Simulation summary

* OH-terminated α-cristobalite SiO2(101) bearing 4.9 single Si–OH groups per square nanometer, C atom (in C3H8ClOSi; bonded to 2 H and 2 C) of the adsorbed product of the step O-Si(nPr)Cl2* + H2O → O-Si(nPr)Cl(OH)* + HCl (earlier: Si(nPr)Cl3 binds at O-H and loses Cl as HCl), coverage 0.61 per nm²: HSE06 ΔSCF on r²SCAN+rVV10 geometries (remark: not checked against measurements; the product may have lower forms) core-level C 1s binding-energy shift (relative to C bonded to 2 H and 2 C in gaseous Si(nPr)Cl3) -0.72 eV
* clean TiN(100) slab, C atom (bonded to 2 H and 2 C; one of 2 alike) of intact adsorbed (benzene)(1,3-cyclohexadiene)ruthenium, coverage 0.86 per nm²: RPBE ΔSCF on r²SCAN+rVV10 geometries (remark: not checked against measurements; partly dissociated, with a bond stretched by over 18%; the hole is probably overscreened in this small cell; a charge-transfer final state, so the main line may lie higher) core-level C 1s binding-energy shift (relative to C bonded to 2 H and 2 C in gaseous Ru(C6H6)(chd), after adding the adsorbate-free surface's work function) -1.42 eV
* (0001) face of ruthenium with 25% of its hcp hollows filled by oxygen in a 2×2 superstructure, C atom (in C9H9O3Ru; bonded to O and Ru) of the adsorbed product of the step Ru(dmbd)(CO)3 → C9H9O3Ru* + H* (Ru(dmbd)(CO)3 dissociates at a C-H bond of one of the diene's methyls; dmbd = 2,3-dimethylbutadiene), coverage 0.99 per nm²: RPBE ΔSCF on r²SCAN+rVV10 geometries (remark: not checked against measurements; the product may have lower forms) shift in carbon 1s binding energy, after adding the work function of the surface without adsorbates, from that of carbon bonded to oxygen and ruthenium in Ru(dmbd)(CO)3 vapor -1.13 eV
* Si0.5Ge0.5(100)-2×1 with 1 ML of H (one on every dimer atom), C atom (in C2H5O2; bonded to 3 H and C) of reacted acetic acid (turned into C2H5O2 (with H from the slab, on Si)), coverage 0.82 per nm²: HSE06 ΔSCF on r²SCAN+rVV10 geometries (remark: not checked against measurements; one random arrangement of the alloy; other products may be lower) chemical shift ΔEb of the carbon 1s binding energy relative to carbon bonded to 3 hydrogen atoms and to carbon in AcOH vapour -1.67 eV
* bare Si(100) p(2×2) surface with tilted dimers, C atom (bonded to 2 C and O) of intact adsorbed hexafluoroacetylacetone (enol), coverage 0.85 per nm²: PBEsol ΔSCF on r²SCAN+rVV10 geometries (remark: not checked against measurements; less sure, as electrons probably drifted into a level that the hole pulls down) C 1s core-level shift vs. gas-phase hexafluoroacetylacetone (reference C bonded to O and 2 C, 1.23, 1.43 and 1.54 Å from its non-H neighbours) -2.74 eV
* bare W(110), C atom (in C8H13Pt; bonded to H and 2 C) of reacted Pt(MeCp)Me3 (split into C8H13Pt (on W) and CH3 (on W)), coverage 0.88 per nm²: PBEsol ΔSCF on r²SCAN+rVV10 geometries (remark: not checked against measurements; other products may be lower) core-level C 1s binding-energy shift (relative to C bonded to H, 2 C and Pt in gaseous Pt(MeCp)Me3, 1.41, 1.43 and 2.33 Å from its heavy neighbours, after adding the adsorbate-free surface's work function) -1.67 eV
* bare Mo(110), C atom (in CH3; bonded to 3 H, and to 3 Mo of the surface) of the adsorbed product of the step Pt(MeCp)Me3 → Pt(MeCp)Me2* + Me*, coverage 0.89 per nm²: PBEsol ΔSCF on r²SCAN+rVV10 geometries (remark: not checked against measurements; the product may have lower forms) core-level C 1s binding-energy shift (relative to C bonded to 3 H and C in gaseous Pt(MeCp)Me3, after adding the adsorbate-free surface's work function) -1.85 eV
* α-Al2O3, C–H complex (C(Al)–H(i)), charge 0, atom: C with 1 H at 1.04 Å and 3 O at 1.45 Å, part of the defect: HSE06 ΔSCF on r²SCAN geometries (remark: such values missed their lab check) C 1s core-level binding energy shift relative to substitutional C on the Al site in charge state +1 -3.08 eV
* pristine am-InGaZnO4 surface, C atom (in CH3; bonded to 3 H, and to O of the surface) of reacted AlMe2Cl (split into CH3AlCl (on O) and CH3 (on O)), coverage 0.86 per nm²: HSE06 ΔSCF on r²SCAN+rVV10 geometries (remark: not checked against measurements; one small patch, and a learned potential made the glass; other products may be lower) C 1s photoelectron binding-energy shift ΔEb, taking C bonded to 3 H and Al in gaseous AlCl(CH3)2 as zero 2.73 eV
* pristine Cu(100), C atom (in C2H6N; bonded to 3 H and N; one of 2 alike) of the adsorbed product of the step SiMe3(NMe2) → SiMe3* + NMe2*, coverage 0.99 per nm²: RPBE ΔSCF on r²SCAN+rVV10 geometries (remark: not checked against measurements; the product may have lower forms) C 1s core-electron binding energy shift (ΔCEBE) from C with 3 H and one N as bonded neighbours in an isolated DMATMS molecule, adsorbate-free work function added -1.71 eV
* OH-covered β-Ga2O3(010) (terminal hydroxyl density 5.8 nm⁻², bridging hydroxyl density 5.8 nm⁻²), C atom (in C6H18HfN3; bonded to 3 H and N; one of 6 alike) of the adsorbed product of the step O-H* + Hf(NMe2)4 → O-Hf(NMe2)3* + HNMe2, coverage 0.73 per nm²: PBEsol ΔSCF on r²SCAN+rVV10 geometries (remark: not checked against measurements; the product may have lower forms) C 1s binding energy shift relative to C bonded to 3 H and one N in gas-phase TDMAH -0.93 eV
* fluorinated (-111) face of monoclinic-phase HfO2 carrying 18.3 fluorine atoms per square nanometer, C atom (bonded to 3 H and Si; one of 3 alike) of intact adsorbed SiMe3Cl, coverage 0.76 per nm²: PBEsol ΔSCF on r²SCAN+rVV10 geometries (remark: not checked against measurements; the surface is metastable, as it has a lower form; a bond of the surface opens) core-level shift (CLS) of C 1s relative to the C atom with 3 H and one Si as nearest neighbors in the free Me3SiCl molecule 0.74 eV
* diamond (C), Al–vacancy complex (Al(C)–V(C)), charge -3, atom: C with 3 C at 1.51 to 1.52 Å and 1 Al at 2.00 Å, 2.0 Å from the defect: r²SCAN ΔSCF (remark: such values missed their lab check) EB(C 1s) − EB(C 1s, perfect crystal) -4.84 eV, C 1s initial-state CLS vs. defect-free bulk -4.89 eV, final-state contribution to the C 1s core-level shift relative to the perfect crystal 0.05 eV
* bare RuAl(110), C atom (in CH3Zn; bonded to 3 H and Zn) of reacted ZnMe2 (split into CH3Zn (on Ru) and CH3 (on Al and Ru)), coverage 1.00 per nm²: PBEsol ΔSCF on r²SCAN+rVV10 geometries (remark: not checked against measurements; other products may be lower) core-level C 1s binding-energy shift (relative to C bonded to 3 H and Zn in gaseous ZnMe2, after adding the adsorbate-free surface's work function) -1.81 eV
* 0.25 ML O(fcc)/Ir(111)-(2×2), C atom (bonded to H and 2 C, and to Ir of the surface; C-C 1.42 to 1.47 Å, C-surface Ir 2.30 Å; one of 2 alike) of intact adsorbed benzene, coverage 0.98 per nm²: RPBE ΔSCF on r²SCAN+rVV10 geometries (remark: not checked against measurements; a bond of the surface opens) core-level C 1s binding-energy shift (relative to C bonded to H and 2 C in gaseous C6H6, after adding the adsorbate-free surface's work function) -0.46 eV
* bare NiAl(110), C atom (bonded to 2 H, O and C) of intact adsorbed EtOH, coverage 1.08 per nm²: RPBE ΔSCF on r²SCAN+rVV10 geometries (remark: not checked against measurements; the hole is probably overscreened in this small cell) core-level C 1s binding-energy shift (relative to C bonded to 2 H, O and C in gaseous EtOH, after adding the adsorbate-free surface's work function) -0.71 eV
* β-Si3N4(0001) with 6.0 F and 6.0 NH per nm², C atom (in C4H12HfO4; bonded to 3 H and O; C-O 1.45 Å) of reacted Hf(OMe)4 (turned into C4H12FHfO4 (with F from the slab, on Si)), coverage 0.67 per nm²: r²SCAN ΔSCF on r²SCAN+rVV10 geometries (remark: not checked against measurements; other products may be lower) C 1s binding energy shift relative to C bonded to 3 H and O in gas-phase Hf(OMe)4 -0.04 eV, initial-state part of the C 1s shift (relative to C bonded to 3 H and O in gaseous Hf(OMe)4) 1.24 eV, final-state (screening) part of the C 1s shift (relative to C bonded to 3 H and O in gaseous Hf(OMe)4) -1.28 eV
* SiO2 on the polar faces of 4H-SiC (model 4), C atom (bonded to 4 Si at 1.85 to 1.90 Å; 2.6 Å from the defect's centre; 1.4 Å into the 4H-SiC from the interface at the Si face (0001) of 4H-SiC) at a C dangling bond (backed by three Si, a C adatom on the hollow site) (charge 0; spin moment 1 μB; 0.4 Å into the amorphous SiO2 from the interface at the Si face (0001) of 4H-SiC) in a stack: r²SCAN ΔSCF on HSE06 geometries (remark: atoms' shifts narrowly missed their lab check; one small model of the interface; the mean of any spin-split line) C 1s core-level shift (CLS) referenced to the same atom in the defect-free cell 0.07 eV
* pristine Rh(111), C atom (in C2CoNO3; bonded to O and Co, and to Rh of the surface; one of 2 alike) of reacted Co(CO)3(NO) (split into C2CoNO3 (on Rh) and CO (on Rh)), coverage 1.01 per nm²: r²SCAN ΔSCF on r²SCAN+rVV10 geometries (remark: not checked against measurements; other products may be lower) XPS chemical shift of C 1s vs. C bonded to O and Co in the free Co(CO)3(NO) molecule, corrected by adding the adsorbate-free surface's work function -3.17 eV, initial-state part of the C 1s shift (relative to C bonded to O and Co in gaseous Co(CO)3(NO), after adding the adsorbate-free surface's work function) -0.11 eV, final-state (screening) part of the C 1s shift (relative to C bonded to O and Co in gaseous Co(CO)3(NO), after adding the adsorbate-free surface's work function) -3.06 eV
* ZrO2(-111) (monoclinic, hydroxylated, bridging OH at 4.5 nm⁻²), C atom (in C7H11HfN; bonded to H, 2 C and Hf; one of 5 alike) of the adsorbed product of the step O-H* + O-Hf(C5H5)(NMe2)2* → (O)2Hf(C5H5)(NMe2)* + HNMe2 (earlier: HfCp(NMe2)3 binds at O-H and loses NMe2 as HNMe2), coverage 0.75 per nm²: PBEsol ΔSCF on r²SCAN+rVV10 geometries (remark: not checked against measurements; the product may have lower forms) C 1s chemical shift ΔEb against C with H, 2 C and Hf neighbours in HfCp(NMe2)3 vapour -0.41 eV